Q: What does transition-state theory on r²SCAN+rVV10 give for the reaction O-H* + HfCp2Cl2 → O-Hf(C5H5)2Cl* + HCl (HfCp2Cl2 = dichlorobis(cyclopentadienyl)hafnium) at a full inhibitor layer of acetic acid (bound by AcOH + OH* → C2H3O2* + H2O; 6.7 per nm²), less one molecule per cell, on amorphous HfO₂ surface with an OH density of 6.7 nm⁻² (1.19 nm² supercell, gas pressure 10 Pa) (remark: not checked against measurements; a lower path may exist; a surface atom is drawn up, over an unknown barrier; an unconfirmed saddle; one patch of a glass that a learned potential made; with estimated vibrations)?
A: The log10 of the net rate per site in s⁻¹, ignoring competing reactions (150 °C) is -15.1, the log10 of the net rate per site in s⁻¹, ignoring competing reactions (250 °C) is -12.3 and the log10 of the net rate per site in s⁻¹, ignoring competing reactions (350 °C) is -10.4.

Q: What does PBE0-D3(BJ) on r²SCAN+rVV10 geometries give for the reaction Si-O + HF → Si-F + H-O of one molecule with one Si-O bond in low-k organosilicate glass (SiCOH) with a 1:1 CH3:Si ratio (Si₂₂C₂₂O₃₃H₆₆ supercell) (mean value for 3 representative bonds) (remark: the same calculation in r2SCAN+rVV10 missed its lab check on reaction energies; the glass is a bond-switching model)?
A: The reaction energy (from the free gas and the empty glass, negative if favourable) is -0.29 eV.

Q: What does r²SCAN+rVV10 give for the reaction Mg-O-H* + HfCl4 → Mg-O-HfCl3* + HCl (next cycle's ligand exchange; following O-H* + MgCp2 → O-Mg(C5H5)* + CpH and then O-Mg(C5H5)* + H2O → O-Mg(OH)* + CpH; the grafted Mg is bonded to two O and one OH of the surface) on α-cristobalite SiO₂(101) surface with a single-silanol density of 4.9 nm⁻² (slab model with a 1.63 nm² lateral cell) (remark: other bonds change too; the reference surface relaxed to a lower form)?
A: The length of the new Hf-O bond in the product is 1.82 Å.

Q: What does HISS give for interstitial H near the a-HfO₂/a-InGaZnO₄ interface (d = 3.7 Å from interface 2 into a-HfO₂, bonding: 1 O (q = +1), 2 Hf (q = -1)) (remark: one site in one model; shallow levels aren't counted)?
A: The stable charge across the gap of amorphous InGaZnO4 is 1 e.

Q: What does harmonic transition-state theory on r²SCAN+rVV10//rev-vdW-DF2 give for the reaction C2H6* → 2 CH3* on Ni-terminated δ-Ni2Si(100) (axes b < a < c) (remark: the same calculation in rev-vdW-DF2 missed its lab check on barriers)?
A: The log10 of the forward rate constant in s⁻¹ (200 °C) is -7.3, the log10 of the forward rate constant in s⁻¹ (300 °C) is -4.0, the log10 of the forward rate constant in s⁻¹ (400 °C) is -1.6, the log10 of the backward rate constant in s⁻¹ (300 °C, per site at unit coverages) is -2.7 and the log10 of the reaction probability per collision from the gas (300 °C) is -14.6.

Task: estimate the r2SCAN result for a Zn atom (neighbours O at 1.97, 1.98, 2.01, 2.15 and 2.36 Å; nearest metal Zn at 2.76 Å; 4.82 Å from the defect) at interstitial H (charge 0; as a hydroxyl; nearest metals Ga at 2.4 Å, Zn at 2.5 Å, Ga at 2.6 Å, Zn at 2.7 Å and Zn at 2.8 Å) in amorphous ternary oxide containing gallium and zinc in a mole ratio of 1 to 2 (remark: not checked against measurements; a learned potential made the glass; the isotropic part lacks core polarization; this form is never the stable one in HSE06).
Answer: isotropic ⁶⁷Zn hyperfine coupling 15.0 MHz, principal ⁶⁷Zn hyperfine value (smallest in size) 14.2 MHz, principal ⁶⁷Zn hyperfine value (middle in size) 14.6 MHz and principal ⁶⁷Zn hyperfine value (largest in size) 16.0 MHz

Q: What does PBEsol give for t-phase HfO₂ (space group P42/nmc) with 6.25 cation% Sn (epitaxially strained to the (111) plane of the polar phase at 0% biaxial strain, in its own lowest-energy orientation, single Hf₃₀Sn₂O₆₄ SQS) (remark: not checked against measurements; the tetragonal cell is distorted, and is tetragonal only on average)?
A: The shortest edge of the pseudocubic cell is 5.058 Å, the middle edge of the pseudocubic cell is 5.066 Å and the longest edge of the pseudocubic cell is 5.202 Å.

Task: estimate the r²SCAN with semicore states result for a Ga atom (bonded to 4 O at 1.80 to 1.86 Å) in a-InGaZnO (In:Ga:Zn = 2:1:2) (pristine, quenched model 1) (remark: such values missed their lab check; a learned potential made the glass).
Answer: quadrupole coupling C_Q of ⁷¹Ga 18.9 MHz

Task: estimate the ωB97M-V/SMD//B3LYP-D4 result for the aqueous cleavage of the Ga-Sb bond of Ga(OH)2(H2O)-SbH2 (a cluster model of GaSb) by water (3 further explicit waters, in pure water, hydrolysis) (remark: this method missed its lab check; includes the metal's uptake of water; the metal may hold too few waters).
Answer: Gibbs energy of the reactant complex relative to the separated reactants (25 °C) -3.2 kJ/mol, Gibbs energy of the first transition state relative to the separated reactants (H transfer, 25 °C) 100.6 kJ/mol, Gibbs energy of the intermediate relative to the separated reactants (with the bond whole and no new group other than water on the metal, 25 °C) 52.7 kJ/mol, Gibbs energy of the second transition state relative to the separated reactants (Ga-O forms and Ga-Sb breaks, 25 °C) 60.2 kJ/mol and Gibbs energy of the product complex relative to the separated reactants (25 °C) 9.5 kJ/mol

Q: What does r²SCAN+rVV10 give for a surface Ir atom (bonded to 9 Ir, and to C and W of the adsorbate; 0.2 Å above the adsorbate-free surface's top heavy atom) beside reacted W(CO)6 (split into C4O4W (on Ir) and 2 × CO (on Ir)) on clean (111) surface of iridium (adsorbed at an areal density of 0.98/nm²) (remark: other products may be lower)?
A: The shortest bond length Ir-Ir is 2.71 Å, the longest bond length Ir-Ir is 2.86 Å, the bond length Ir-C (to the adsorbate) is 1.99 Å and the bond length Ir-W (to the adsorbate) is 2.70 Å.

Q: What does PBE0-D3(BJ)//ωB97X-D3(BJ) give for the gas-phase dissociative electron attachment e⁻ + Rh(NMe2) → Rh + NMe2⁻ (remark: not checked against measurements; a ground state's spin is unsure; an atom's spin-orbit lowering may be too small)?
A: The thermochemical threshold energy at 0 K is 1.73 eV.

Task: estimate the B2GP-PLYP-D3(BJ)//ωB97X-D3(BJ) result for the gas-phase dissociative ionization e⁻ + HfI(NMe2)3 → Hf(NMe2)3⁺ + I + 2 e⁻ (remark: not checked against measurements).
Answer: thermochemical threshold energy at 0 K 9.60 eV

Task: estimate the ωB97M-V//ωB97X-D3(BJ) result for the gas-phase insertion pathway from SiHCl₃ + SiH₂ to SiH₃SiCl₃.
Answer: Eckart tunneling factor at the highest transition state (100 °C) 1, Eckart tunneling factor at the highest transition state (200 °C) 1, Eckart tunneling factor at the highest transition state (300 °C) 1 and Eckart tunneling factor at the highest transition state (400 °C) 1

Task: estimate the rev-vdW-DF2 result for the (101) face of titanium disilicide (TiSi₂) (Fddd) (axes: 4.8 × 8.3 × 8.5 Å) (remark: not checked against measurements).
Answer: surface energy 2.04 J/m2

Q: What does harmonic transition-state theory on rev-vdW-DF2 give for the dissociation of adsorbed MoF₆ into adsorbed MoF₅ and F on NH-precovered Mo(110) (5.3 NH per nm²) (slab area 1.12 × 10⁻¹⁴ cm² per cell) (remark: this method missed its lab check on clean surfaces' barriers; the layer rearranges into a higher form than its reference, and a lower one may exist; any barrier to entering the layer is left out; DFT didn't follow the whole path; the saddle is mainly another motion than the bond's breaking; may be too fast, as any rise to the separated fragments isn't counted)?
A: The log10 of the reaction probability per collision from the gas (300 °C, if the layer doesn't block it) is 0.0.

Task: estimate the HSE06 result for substitutional molybdenum on the germanium site (MoGe) in rutile germanium(IV) oxide (P4₂/mnm) (lowest-energy configuration for each charge state) (remark: the supercell may bias an open shell's anisotropy; not checked against measurements).
Answer: transition level above the valence band top at a hydrostatic volume change of -1.5% (+1/0) 2.484 eV, transition level above the valence band top at a hydrostatic volume change of +1.5% (+1/0) 2.425 eV, transition level above the valence band top at -2% biaxial strain in the (001) plane (+1/0) 2.535 eV, transition level above the valence band top at +2% biaxial strain in the (001) plane (+1/0) 2.429 eV, transition level above the valence band top at -1% strain under uniaxial stress along [100] (+1/0) 2.467 eV and transition level above the valence band top at +1% strain under uniaxial stress along [100] (+1/0) 2.452 eV